DFT results

Formula; Space group; Case; Functional; Remark; Result
TaWAl10; P312; -1.2% uniaxial strain along [11-20]; DFT-PBE; doubtful; density of states within about 0.4 eV of the Fermi level 0.294 states/eV per atom
Mg₂Cu₄S₃Se₃; P3m1, trigonal; -; BLYP; -; density of states within about 0.4 eV of the Fermi level 0.693 states/eV per atom
NbTaSi4; Pmma; -; DFT-PBE; -; density of states within about 0.4 eV of the Fermi level 0.388 states/eV per atom
Be₅Fe₂Al₄; C2/m, monoclinic; -; MS2; -; density of states within about 0.4 eV of the Fermi level 0.356 states/eV per atom
LiV₂O₄; Fd-3m, cubic; biaxially strained by +1.5% in the (001) plane; rSCAN; -; "density of states within about 0.4 eV of the Fermi level 0.362 states/eV per atom; spin polarisation near the Fermi level 94.55 %; largest spin moment on one atom 1.431 μB"
SiMo₄Ge₇; Pm, monoclinic; -; DFT (r2SCAN); -; density of states within about 0.4 eV of the Fermi level 0.134 states/eV per atom
MgVPI; P4/mmm; -; DFT-PBEsol; doubtful; density of states within about 0.4 eV of the Fermi level 0.662 states/eV per atom
W6MoN7; P-6m2; +1% biaxial strain in the (11-20) plane; DFT-PBE; -; density of states within about 0.4 eV of the Fermi level 0.523 states/eV per atom